DFT results

r2SCAN meta-GGA predicts that In4GaSb5 [Imm2] has a longest Sb bond length in the first coordination shell of 2.840 Å.
r2SCAN meta-GGA gives BiSbO₃ [Pna2₁] (-1.5% uniaxial strain along [100]) a longest Sb bond length in the first coordination shell of 2.017 Å and a mean transverse strain ε_trans of 0.463 %.
HSE06 hybrid DFT predicts that In₄AlP₃Sb₂ [Imm2] (at 6 GPa) has a longest Sb bond length in the first coordination shell of 2.702 Å and a relative volume change of -7.914 %.
r2SCAN meta-GGA gives InGa₂Al₃As₄Sb₂ [Cm] (-1.5% uniaxial strain along [100]) a longest Sb bond length in the first coordination shell of 2.762 Å and a mean transverse strain ε_trans of 0.391 %.
r2SCAN meta-GGA predicts that In₆P₄SbAs [Cm] (-3% biaxial strain in the (010) plane) has a longest Sb bond length in the first coordination shell of 2.731 Å and a perpendicular strain ε⊥ along the (010) normal of 2.300 %.
r2SCAN meta-GGA gives AlGa₂P₂Sb [Cm] (-1% biaxial strain in the (100) plane) a longest Sb bond length in the first coordination shell of 2.648 Å.
r2SCAN meta-GGA predicts that chalcostibite copper antimony disulfide (-1% uniaxial strain along [001]) has a longest Sb bond length in the first coordination shell of 2.587 Å and a mean transverse strain ε_trans of 0.232 %.
r2SCAN meta-GGA predicts that In₅GaAsPSb₄ [Cm] (-0.5% uniaxial strain along [100]) has a longest Sb bond length in the first coordination shell of 2.857 Å and a mean transverse strain ε_trans of 0.166 %.